| crystal | space group | functional | result | experimental value |
|---|---|---|---|---|
| CaEuN2 | C2/m, no. 12 | r2SCAN+rVV10 | atomic volume 16.4 Å³/atom | - |
| cubic boron phosphide | - | r2SCAN+rVV10 | ρ 2.98 g/cm³; decomposition energy ΔE_d (compound minus competing phases) -305 meV per atom; energy of cohesion 5.42 eV per atom | density = 2.9 g/cm³ (cubic, 298 K), cohesive energy = 5.04 eV per atom (heats of formation) |
| CsZnI3 | Cmc21, no. 36 | r2SCAN+rVV10 | net magnetization 0.00 Bohr magnetons per atom | - |
| BaGa2B2O7 | Cmcm, no. 63 | an optimally tuned hybrid with spin-orbit coupling | computed E_g 7.34 eV | - |
| TbMgGa3 | Cmcm, no. 63 | r2SCAN meta-GGA | formation energy per atom -0.54 eV per atom | - |
| ThCo2Al5 | Immm, no. 71 | r2SCAN meta-GGA | B_0 119 GPa | - |
| BIBO (BiBO) | - | r2SCAN meta-GGA | net magnetization 0.00 Bohr magnetons per atom | - |
| Ti6N | P-31c, no. 163 | r2SCAN meta-GGA | elastic shear modulus 59 GPa; modulus of elasticity in tension 156 GPa | - |